second transition state in the aqueous cleavage of the Ti-N bond of Ti(OH)3-NH2 (a cluster model of the oxidised surface of a nitride of Ti) by HCl, 3 further explicit waters, etchant at 1 mol/L, its parts already together, a path on which the metal first binds the new group; at this point: 2 H transfers
functional: B3LYP-D4/C-PCM
d(Ti–N) for the bond to the leaving group: 1.992 angstrom
magnitude of the imaginary vibrational frequency: 772 1/cm

B4 ZnO, Nᵢ center, charge +1, Cs symmetry, local vibrational mode: the 2nd highest of 2, mostly of atoms other than the defect's N, in a phonon gap
functional: r²SCAN
remark: its lab check passed, but had no case like this
vibrational frequency in the harmonic approximation: 348 1/cm
ω_harm (¹⁶O→¹⁸O, one O at 1.26 Å from defect N): 332 1/cm

InGaZnO₄ (space group No. 10), Va_O–Hᵢ pair, with its cations ordered, on the O site with 1 Ga + 3 In neighbours at a mean 2.15 Å, net spin 0 μB at charge +3 and 1 μB at charge +2, in a metastable form at charge +2
functional: HISS
remark: one charge is never the lowest (negative U); the pair isn't bound at some charges; an unsure charge correction; this method missed its lab check
ε(3+/2+) − Ev: 3.35 eV
Ec − ε(3+/2+): 0.70 eV

gas-phase EI fragmentation SnH(SiH₃) + e⁻ → [Sn(SiH₃)]⁺ + H + 2e⁻
functional: ωB97M-V//ωB97X-D3(BJ)
remark: not checked against measurements
thermodynamic threshold energy at 0 K: 9.66 eV

diamond cubic Si (space group No. 227), Au_Si–Hᵢ pair, charge +1, spin 1/2, about C1 symmetry, nucleus: Si with 4 Si at 2.36 to 2.37 Å, 3.8 Å from the atom with the most spin
functional: HSE06
remark: the isotropic part lacks core polarization
smallest-magnitude principal value of the ²⁹Si hyperfine tensor: -10.9 MHz
median-magnitude eigenvalue of A(²⁹Si): -11.4 MHz
largest-magnitude principal component of A(²⁹Si): -23.4 MHz

neutral Na atom interacting with a neutral Tc atom in vacuum, lowest electronic state found, the interaction energy over the bare nuclei's repulsion
functional: scalar-relativistic r2SCAN
remark: not checked against measurements
interatomic screening function at 0.2 Å separation: 0.260
interatomic screening function at 0.25 Å separation: 0.201
interatomic screening function at 0.3 Å separation: 0.157
interatomic screening function at 0.35 Å separation: 0.125
interatomic screening function at 0.4 Å separation: 0.103
interatomic screening function at 0.45 Å separation: 0.0849

Mo(N(CH₃)₂)2* → Mo(N(CH₃)₂)* + N(CH₃)₂* on the Mo(110) surface
functional: harmonic transition-state theory on r2SCAN+rVV10//rev-vdW-DF2
remark: the same calculation in rev-vdW-DF2 missed its lab check on barriers
log10 k_fwd (s⁻¹) at 200 °C: 2.8
log10 k_fwd (s⁻¹) at 300 °C: 4.7
log10 k_fwd (s⁻¹) at 400 °C: 5.9
common logarithm of the rate constant of the back reaction in s⁻¹ per site, at 300 °C and unit coverages: 9.3

interstitial H near the interface of SiO2 on the polar faces of 4H-SiC, 1.6 Å into the amorphous SiO2 from interface 1, the Si face, (0001), of 4H-SiC against SiO2, bonded to 1 O at charge +1, bonded to 1 Si at charge -1
functional: TASK
remark: one site in one model; the H stays a proton, with its electrons on the stack's own atoms; its depth differs with its charge; the same calculation in HSE06 missed its lab check
spacing of the (q/q−1) and (q+1/q) charge transition levels, U_eff = ε(q/q−1) − ε(q+1/q), at q = 0: -2.05 eV

the aqueous conversion of [Ti(C8H5O4)(OH)3(H2O)2] (distorted octahedral, singlet, ligand bound by 1 carboxyl O, protonated at carboxyl O) to [Ti(C8H5O4)(OH)3(H2O)] (octahedral, singlet, ligand bound by 2 carboxyl O, protonated at carboxyl O), balanced by liquid water; ligand, in any protonation state: phthalate
functional: LC-ωPBE-D3(BJ)/SMD//B3LYP-D4 with no outer waters
remark: not checked against measurements
standard-state Gibbs free energy change (25 °C): -9.4 kJ mol⁻¹

neutral Kr atom interacting with a neutral Xe atom in vacuum, lowest electronic state found
functional: scalar-relativistic r2SCAN
energy of the highest occupied orbital at an internuclear distance of 2.2 Å: -4.62 eV
energy of the highest occupied orbital at an internuclear distance of 2.4 Å: -5.66 eV
energy of the highest occupied orbital at an internuclear distance of 2.6 Å: -6.51 eV
energy of the highest occupied orbital at an internuclear distance of 2.8 Å: -7.15 eV
energy of the highest occupied orbital at an internuclear distance of 3 Å: -7.63 eV
energy of the highest occupied orbital at an internuclear distance of 3.25 Å: -8.03 eV

Zr₅Sn₃S (space group No. 193), r2SCAN structure
functional: r²SCAN
a-axis ρ₀λ figure of merit in the constant-mean-free-path approximation: 43.1 ×10⁻¹⁶ Ω m²
product of bulk resistivity and electron mean free path for current along c, with constant mean free path: 18.6 ×10⁻¹⁶ Ω m²
ρλ product (constant mean free path, from the direction-averaged conductivity): 30.0 ×10⁻¹⁶ Ω m²

gas-phase dissociative ionization e⁻ + ZnMeEt → ZnMe⁺ + C2H5 + 2 e⁻
functional: r2SCAN-D4//ωB97X-D3(BJ)
remark: not checked against measurements
thermodynamic threshold energy at 0 K: 10.08 eV